The V$_\text{Mg}$-Li$_\text{Mg}$ complex in MgO (magnesium monoxide) in Fm-3m, #225 (charge -1, spin 1, about C2v symmetry, nucleus: Mg with 6 O at 2.02 to 2.20 Å, 2.2 Å from the atom with the most spin, mean of 2 alike) was studied in HSE06, where its ²⁵Mg NQCC equals 6.31 MHz, its EFG asymmetry parameter η equals 0.10, its net unpaired spin inside the atomic Voronoi polyhedron equals 0.011 electrons, its s-orbital spin population in the atom's PAW sphere equals -0.002 electrons, its p-orbital spin population in the atom's PAW sphere equals 0.002 electrons and its d contribution to the site's PAW-sphere spin magnetisation equals 0.003 electrons.